Computed values

[PBEsol] polar orthorhombic (Pca21) Hf0.5Zr0.5O2 with Sc on 9.38% of the cation sites and P on 9.38% of the cation sites, fully relaxed Hf13Zr13Sc3P3O64 supercell, one special quasi-random structure: mean static permittivity (at fixed strain) = 25.6, static permittivity along the long axis a (at fixed strain) = 20.9, static permittivity along b (at fixed strain) = 27.1, static permittivity along the polar axis c (at fixed strain) = 28.8
[TASK on r2SCAN+rVV10 geometries] 2H-MoSe2 (P63/mmc) with Fe on 4.17% of the Mo sites (6.7×10²⁰ cm⁻³), bulk layered crystal, periodic array of neutral dopants, at the undoped r2SCAN+rVV10 lattice, site symmetry mm2, no spin-orbit coupling (remark: not checked against measurements; another form is close in energy, and other methods may prefer it; other states lie between the host-like edges): calculated gap between the doped cell's filled and empty bands (at the sampled k-points) = 0.298 eV
[TASK on r2SCAN+rVV10 geometries] TiN/o-Hf0.5Zr0.5O2/TiN stack in short circuit ((001)-oriented Pca2_1 film, Ti-terminated (111) electrodes), 8 cation planes thick, ordered alloy, rock-salt TiN strained to fit the film, abrupt single-domain model, polarization counted from cubic fluorite, with 1/2 O removed and 1/2 N added for each outermost cation at its top interface, polarized away from the top interface (remark: the same calculation in HSE06 missed its lab check; the film became distorted at an interface): electron barrier (interface that the polarization points away from) = 1.35 eV, electron barrier (interface that the polarization points toward) = 0.53 eV, hole barrier (interface that the polarization points away from) = 3.95 eV, hole barrier (interface that the polarization points toward) = 4.77 eV
[r2SCAN+rVV10] polar Pca2₁ phase of HfO2 with 6.25 cat.% Ti, (001) film, biaxial strain ε = +2%, one quasi-random cation arrangement in a Hf30Ti2O64 cell: mean Bader charge of Hf = 2.73 e
[HSE06 ΔSCF on r2SCAN geometries] HfZrO4 (Pc), Al on Zr's site next to La on Zr's site, polar orthorhombic phase, Hf and Zr in alternate (001) planes, charge -2, atom: Al with 5 O at 1.83 to 2.12 Å, part of the defect (remark: such values missed their lab check, which had only other elements): core-level Al 2p binding-energy shift (relative to Al on Hf's site at charge -1) = -0.22 eV
[HSE06 on r2SCAN geometries] wurtzite-structure CdSe (P6₃mc) with an Ga concentration of 1.1×10²¹ cm⁻³, i.e. 6.25% of the Cd replaced, ordered neutral dopants, r2SCAN+rVV10 lattice parameters of the pristine host, spin-orbit coupling neglected (remark: not checked against measurements; the mass is rough, as the band is strongly mixed): band velocity relative to the undoped band's (corrected for the array's band folding, at the Fermi surface) = 1.02
[r2SCAN with a full core hole] a-In–Ga–Zn–O with cation ratio In:Ga:Zn = 2:3:1, O atom (neighbours Ga at 1.87 Å (which has 4 O), Ga at 1.93 Å (4 O), Ga at 1.94 Å (5 O); 2.69 Å from the defect) at an O vacancy (charge +2; the missing O was bonded to 1 In, 2 Ga and 1 Zn; nearest metals Zn at 2.2 Å, Ga at 2.3 Å, Ga at 2.3 Å, In at 2.5 Å and Ga at 3.3 Å) (remark: such values missed their lab check; a learned potential made the glass; includes a lasting rearrangement of the glass): shift of the onset of the O K-edge absorption (relative to the same atom without the defect) = -0.62 eV, shift of the centroid of the O K-edge absorption (relative to the same atom without the defect) = -0.25 eV
[transition-state theory on r2SCAN+rVV10 with PBEsol's prefactor] a single Al adatom on Rh(110) (remark: this method missed its lab check on barriers; the slab's magnetism may be an artefact): rate per path of hopping in the second easiest direction (25 °C) = 2.8e-12 s⁻¹, rate per path of hopping in the second easiest direction (100 °C) = 2.1e-07 s⁻¹, rate per path of hopping in the second easiest direction (250 °C) = 0.072 s⁻¹, rate per path of hopping in the second easiest direction (400 °C) = 86 s⁻¹
[r2SCAN] orthorhombic Ni1 Si1 (Pnma, #62), free-standing (010) slab, 1.17 nm thick,, 7-atomic-layer slab, ordered Cl adsorption on the top side at a coverage of 3.5 × 10¹⁴ atoms/cm², conduction along [100] at 300 K (remark: not checked against measurements): ballistic conductance per width = 7.76 G₀/nm, ballistic conductance per cross-sectional area = 0.515 ×10¹⁵ S/m², ratio to the bulk's ballistic conductance per area = 0.795, ratio to the bulk's conductivity (at the same constant relaxation time) = 0.533, ratio to the clean film's ballistic conductance (along the same crystal direction) = 0.862
[PBE0-D3(BJ) on r2SCAN+rVV10 geometries] amorphous Ga2O3, reaction Ga-O + HBr → Ga-Br + H-O of one molecule with one Ga-O bond, at one 1.79 Å bond picked for a low transition state and for a low product, with the attacked Ga bonded to 4 O, and the leaving O to 2 Ga at an angle of 103° to the bond (remark: a learned potential made the glass; the molecule falls apart with no barrier; the attacked bond doesn't fully break): calculated gap of the cell at Γ (in the product) = 3.91 eV
[r2SCAN ΔSCF] amorphous In-Ga-O with In:Ga = 1:5, Ga atom (neighbours O at 1.86, 1.90, 1.90, 1.91 and 2.05 Å; nearest metal Ga at 2.67 Å; 2.1 Å from the defect) at an O vacancy (charge +2; the missing O was bonded to 3 Ga; nearest metals Ga at 2.1 Å, Ga at 2.5 Å, Ga at 2.8 Å, Ga at 3.1 Å and Ga at 3.2 Å) (remark: not checked against measurements; a learned potential made the glass; without the cell's charged background, about 0.2 eV higher per unit of positive charge): core-level Ga 2p binding-energy shift (relative to its element's mean in the defect-free film) = 0.00 eV
[r2SCAN+rVV10] ferroelectric Pca2_1 Hf0.5Zr0.5O2(001) film sandwiched between Mo(110) electrodes under short-circuit conditions, film: ordered alloy of 8 cation planes, biaxial strain: -2%, electrodes: bcc Mo strained to the film, interfaces: abrupt, single domain, P reference: cubic fluorite (remark: this method missed its lab check; includes any change in the interface's bonding): change in the electron barrier on polarization switching (pointing away from the electrode minus toward it) = -0.26 eV, effective screening length = -0.018 Å
[r2SCAN+rVV10] bixbyite In2O3(111) hydroxylated with 3.4 bridging OH nm⁻², etch step *In + *OH + HF(g) + H2O(g) → *In-F + H2O(g) + H2O(g) (HF turning OH into H2O, with H2O as the proton's relay), periodic slab with a lateral area of 1.78 nm²: length of the new In-F bond in the product = 2.22 Å
[LAK on r2SCAN geometries] amorphous In-Zn-O with In:Zn = 1:1, O atom (bonded to 4 In; 2.89 Å from the defect) at an O vacancy (charge 0; the missing O was bonded to 4 In; nearest metals In at 1.4 Å, In at 2.0 Å, In at 2.4 Å, In at 2.5 Å and Zn at 3.3 Å) (remark: such values missed their lab check; a learned potential made the glass): quadrupole coupling C_Q of ¹⁷O = 2.74 MHz
[PBE0-D3(BJ)/SMD//B3LYP-D4] the aqueous cleavage of the Ge-Ge bond of GeH2(OH)-GeH3 (a cluster model of germanium) by acid hydrolysis with H3O⁺, 3 further explicit waters, etchant at 1 mol/L, direct path with no adduct (remark: this method missed its lab check; the change with temperature is unreliable; probably too high, as the hydronium must stay beside the bond; ωB97M-V's barriers for Ge and SiGe are far above those from measured etch rates): log10 of the Eyring rate per bond in s⁻¹ (80 °C, 1 mol/L of etchant) = -14.9, log10 of the Eyring rate per bond in s⁻¹ (160 °C, 1 mol/L of etchant) = -11.5
[HSE06] normal Si-Si linkage near the interface of Si-lattice-matched strained Si0.75Ge0.25(001) with SiO2, Si0.75Ge0.25 side of interface 1, d = 1.5 Å, NN = 1 O + 3 Si (remark: one site in one model): net spin moment (charge state +2) = 0.00 μB, shortest distance across the site, Si-Si (charge state +2) = 3.06 Å
[ωB97M-V//r2SCAN+rVV10] β-Si3N4(0001) with F and NH coverages of 6.0 and 6.0 nm⁻², respectively, ligand transfer F* + AlCl(CH3)2 → CH3* + AlFCl(CH3), which hands CH3 to a top Si atom (originally bonded to 3 N and 1 F), lateral cell area of 1.50 nm² (remark: not checked against measurements): adsorption energy before reaction (negative if bound) = -0.92 eV, reaction energy (from the separated reactants to the separated products) = -0.27 eV, reaction energy (from the separated reactants to the adsorbed products, before desorption) = -0.79 eV, desorption energy of the gaseous product = 0.52 eV
[r2SCAN] hexagonal Cr1 Si2 (P6_222, #180), C40-type, [10-10] tensile loading, transverse and shear stresses relaxed: true tensile stress (at 1% tensile strain) = 3.98 GPa, true tensile stress (at 2.5% tensile strain) = 9.25 GPa, true tensile stress (at 5% tensile strain) = 16.2 GPa, true tensile stress (at 7.5% tensile strain) = 21.3 GPa, true tensile stress (at 10% tensile strain) = 24.7 GPa, true tensile stress (at 12.5% tensile strain) = 26.7 GPa
[r2SCAN on HSE06 geometries] baddeleyite (ZrO2), Os-for-Zr substitution, charge 0, spin 1, about C1 symmetry, nucleus: O with 1 Os at 2.04 Å and 2 Zr at 2.11 to 2.18 Å, 2.04 Å from the atom with the most spin: quadrupole coupling eQVzz/h of ¹⁷O = -4.49 MHz, net spin on the atom (in its Voronoi cell) = 0.065 electrons
[r2SCAN with HSE06 band edges] zircon (ZrSiO4), Na-for-Zr substitution, at the chemical-potential limit giving the lowest formation energy, Δμ(Na) = -2.66 eV, Δμ(Zr) = -9.25 eV (elemental references) (remark: an unsure finite-size correction; not checked against measurements): formation energy with Fermi level at valence band top (charge -3) = 11.50 eV, formation energy with Fermi level in mid gap = 1.83 eV
[harmonic transition-state theory on r2SCAN+rVV10//rev-vdW-DF2] the reaction SiH3Cl* → SiH3* + Cl* on Co/Si-terminated CoSi(100) precovered with 8.5 Cl per nm², 1.17 nm² cell (remark: the same calculation in rev-vdW-DF2 missed its lab check on clean surfaces' barriers; the surface itself rearranges; an adsorbed state may be short-lived; the saddle has no imaginary mode on a rigid slab; the layer rearranges into a higher form than its reference, and a lower one may exist; the slab's lower magnetic state isn't used): log10 of the forward rate constant in s⁻¹ (200 °C) = -25.9, log10 of the forward rate constant in s⁻¹ (300 °C) = -19.6, log10 of the forward rate constant in s⁻¹ (400 °C) = -15.2
[PBEsol + harmonic transition-state theory on rescaled r2SCAN geometries and vibrations] added chlorine atom in amorphous Ta4N5, average over structural realizations, tunnelling omitted (remark: not checked against measurements; a most stable site has a host atom moved to another place, and a lower one may have been missed; an unconverged hop may be higher; leaves out a cell with no converged saddle; for H in metallic glasses such barriers are mostly above the measured ones; a learned potential made the glass; may be off by several orders of magnitude): log10 of the diffusivity in m²/s (25 °C) = -73.6, log10 of the diffusivity in m²/s (100 °C) = -60.2, log10 of the diffusivity in m²/s (400 °C) = -36.4
[r2SCAN on HSE06 geometries] theta-Al2O3, defect pair of a N-for-O substitution and a Hf-for-Al substitution, charge -1, spin 1/2, on the Al site with 6 O at a mean 1.93 Å and the O site with 4 Al at a mean 1.93 Å, about Cs symmetry, nucleus: Al with 6 O at 1.83 to 2.02 Å, 4.44 Å from the atom with the most spin: quadrupole coupling eQVzz/h of ²⁷Al = -4.94 MHz, net spin on the atom (in its Voronoi cell) = 0.009 electrons
[DD-PBE0 on HSE06 geometries] ferroelectric orthorhombic HfO2, defect pair of an interstitial H atom and a F-for-O substitution, charge -1, spin 1/2, on the O site with 3 Hf at a mean 2.10 Å, about C1 symmetry, nucleus: Hf with 7 O at 2.03 to 2.26 Å, 5.88 Å from the atom with the most spin (remark: this charge is never the stable one; the electron may be partly the host's own): net spin on the atom (in its Voronoi cell) = 0.009 electrons
[PBEsol ΔSCF on HSE06 geometries] non-crystalline Al2O3 layer over a non-crystalline InGaZn4O7 underlayer, Zn atom (bonded to 2 O at 2.00 to 2.15 Å and 1 Al at 2.77 Å; 1.2 Å from the defect's centre; 0.6 Å into the amorphous InGaZn4O7 from the interface) at an O vacancy (charge 0; 0.1 Å into the amorphous Al2O3 from the interface) in a stack (remark: atoms' shifts narrowly missed their lab check; one small model of the interface; includes a wider rearrangement of the stack): core-level Zn 2p binding-energy shift (relative to the same atom without the defect) = -0.09 eV, initial-state part of the Zn 2p shift (relative to the same atom without the defect) = 0.87 eV, final-state (screening) part of the Zn 2p shift (relative to the same atom without the defect) = -0.96 eV
[DD-r2SCAN] 4H-SiC, defect pair of a P-for-Si substitution and a Cl-for-C substitution, ground-state configuration in each charge state (remark: not checked against measurements): relaxation volume (charge +2, Fermi level at the valence band top) = 10.4 Å³, relaxation volume (charge +2, Fermi level at the conduction band bottom) = 11.4 Å³, slope of the formation energy with tensile biaxial strain in the (001) plane (charge +2, Fermi level at the valence band top) = -366 meV/%, slope of the formation energy with tensile strain under uniaxial stress along [100] (charge +2, Fermi level at the valence band top, minimum over orientations) = -168 meV/%, slope of the formation energy with tensile strain under uniaxial stress along [100] (charge +2, Fermi level at the valence band top, maximum over orientations) = -103 meV/%
[r2SCAN on r2SCAN+rVV10 geometries] α-cristobalite SiO2(101) with 4.9 single silanols per nm², C atom (in C4H10GaO3; bonded to 3 H and C) of the adsorbed product of the step O-GaEt2* + O3 → O-GaEt(CH2CH2-OOOH)* (earlier: GaEt3 binds at O-H and loses Et as C2H6), coverage 0.61 per nm² (remark: the product may have lower forms): Bader charge of C (ground state) = 0.05 e, Bader charge of C (with the core hole, counting its charge) = -1.07 e, adsorbate's gain of Bader electrons with the core hole (which overstates the charge transfer) = 0.08
[r2SCAN+rVV10] clean Pd(111) surface after uptake of 5.1 Cl atoms/nm², lateral cell area of 0.79 nm² (remark: its electronic state is in doubt; r2SCAN+rVV10's magnetism here may be an artefact): mean Bader charge before the modification (surface Pd bonded to 1 Cl of the added atoms) = -0.04 e, mean Bader charge after the modification (surface Pd bonded to 1 Cl of the added atoms) = 0.12 e, mean length of the intact back bonds to Pd before the modification (surface Pd bonded to 1 Cl of the added atoms) = 2.754 Å, mean length of the intact back bonds to Pd after the modification (surface Pd bonded to 1 Cl of the added atoms) = 2.751 Å
[HSE06] cubic BAs (F-43m, #216), Ni-for-B substitution, total spin moment of 2 μB in the -1 charge state and 1 μB in the -2 charge state (remark: such values missed their lab check): relaxation energy (charge -1, from the geometry of charge -2) = 0.15 eV, Huang Rhys factor (charge -1, from the geometry of charge -2) = 7.6, effective phonon energy (charge -1, along the -1/-2 configuration coordinate) = 20 meV, relaxation energy (charge -2, from the geometry of charge -1) = 0.13 eV, Huang Rhys factor (charge -2, from the geometry of charge -1) = 6.7, effective phonon energy (charge -2, along the -1/-2 configuration coordinate) = 19 meV
[PBEsol ΔSCF on r2SCAN+rVV10 geometries] hydroxylated (0001) slab of hexagonal La2O3 (OH coverage: 10.0 nm⁻²), C atom (in C9H24N3Zr; bonded to 3 H and C; one of 3 alike) of the adsorbed product of the step O-H* + Zr(NEtMe)4 → O-Zr(NEtMe)3* + HNEtMe, surface coverage 0.83 nm⁻² (remark: not checked against measurements; one of several forms of this termination; the surface is metastable, as it has a lower form; the product may have lower forms; a little less sure, as it converged slowly): core-level C 1s binding-energy shift (relative to C bonded to 3 H and C in gaseous Zr(NEtMe)4) = -1.29 eV
[r2SCAN] 2H-MoS2 (P63/mmc), F on S's site next to Ta on Mo's site, 2H polytype, at the measured lattice, charge 0 (remark: such values missed their lab check, which had only other elements): initial-state S 2p binding-energy shift from the perfect crystal (mean over 2 atoms 3.4 Å from the defect's centre) = 0.04 eV, initial-state Mo 3d binding-energy shift from the perfect crystal (one atom 4.0 Å from the defect's centre) = -0.12 eV, initial-state S 2p binding-energy shift from the perfect crystal (mean over 2 atoms 4.1 Å from the defect's centre) = 0.07 eV, initial-state S 2p binding-energy shift from the perfect crystal (one atom 4.5 Å from the defect's centre) = 0.14 eV
[r2SCAN] hexagonal C2 Si1 Ti3 (P6_3/mmc, #194), one added atom of cadmium, Si-site kick-out, with the displaced Si kept in the cell: Bader charge of Cd = -0.69 e, magnetic moment of Cd = 0 μB, relaxation volume = 17.1 Å³, shortest Cd-Ti distance = 2.76 Å, shortest Cd-Si distance = 2.96 Å